DFT results

With r2SCAN, we obtain for (Ga,Sn)Ox-inserted amorphous SiO2/HfO2 (inserted cations: 50% Ga, 50% Sn) (remark: a learned potential made the glass) a threshold voltage shift of 0.035 V, a change in thickness on adding the layer of 2.43 Å and an excess energy per cation over the crystalline oxide of 0.567 eV.
With r²SCAN+rVV10 with HSE06 band edges, we obtain for tetragonal HgCdTe2(100) [zincblende (110)] with a cubic GaP(110) overlayer a VBM of GaP relative to HgCdTe2 of -0.0606 eV and a CBM of GaP relative to HgCdTe2 of 1.72 eV.
With r²SCAN+rVV10, we obtain for tetragonal TiAl(110) on a rhombohedral NaInS2(10-14) substrate a shortest nearest-neighbor distance across the interface of 2.46 Å and an interface dipole of 0.766 eV.
Calculations on Pt(001) on a NaF(110) substrate with r²SCAN+rVV10 yield an equilibrium interface separation deq of 2.42 Å.
With r²SCAN+rVV10, we obtain for cubic IrP3(100) on an orthorhombic CaZrO3(010) substrate a W_sep of 1.31 J/m2, a shortest nearest-neighbor distance across the interface of 1.64 Å and an interface dipole of 1.57 eV.
With r²SCAN+rVV10 with HSE06 band edges, we obtain for tetragonal TaP(101)/tetragonal YPO4(100) (remark: this method failed a lab check: a barrier's change between two metals on one substrate) a Schottky barrier to the conduction band of 3.20 eV and a Schottky barrier to the valence band of 4.67 eV.
With r²SCAN+rVV10, we obtain for trigonal ZrTe2(0001) on an orthorhombic AlInN2(100) [wurtzite (11-20)] substrate, coincidence cell 3 a shortest nearest-neighbor distance across the interface of 3.04 Å and an interface dipole of 0.0411 eV.
Calculations on amorphous Hf0.5Ta0.5O1.93N0.21 on 4H-SiC with r2SCAN (remark: a learned potential made the glass) yield a mass density of the insulator of 8.21 g/cm³ and a relative permittivity of the insulating film at optical frequencies of 4.36.
Calculations on cubic Li(100) on a tetragonal Ti4O5(100) substrate with r²SCAN+rVV10 yield a W_sep of 1.89 J/m2, a shortest nearest-neighbor distance across the interface of 1.88 Å and a V_CPD of -0.238 eV.
Calculations on Fm-3m Cu(100) on Fd-3m Ca2Nb2O7(110) with r²SCAN+rVV10 yield a shortest nearest-neighbor distance across the interface of 1.97 Å and an interface dipole of 0.690 eV.
Calculations on Fm-3m LaMg3(111) on P21/c La2SiO5(010) with r²SCAN+rVV10 yield a shortest nearest-neighbor distance across the interface of 2.33 Å and an interface dipole of 0.427 eV.
With r²SCAN+rVV10, we obtain for Au(001) on a β-gallia-structured Al2O3(100) substrate (remark: this method failed a lab check: a work of adhesion's change between two substrates) a W_sep of 0.560 J/m2, a W_adh (upper limit 2 × metal surface energy) of 0.563 J/m2 and a Young's contact angle of 127 °. As measured, Au on Al2O3 has a work of adhesion of 0.53 J/m² (polycrystal, solid metal, sintered at 1000 C in air).